Calculated properties

Formula, Symmetry, Functional, Elastic shear modulus [GPa], Young modulus [GPa], Poisson ratio, Density [g/cm^3], Bulk modulus [GPa], A_U
CaRhPdGa2, I-4m2, r2SCAN, 41.2, 108, 0.31, 7.05, 96.2, 0.34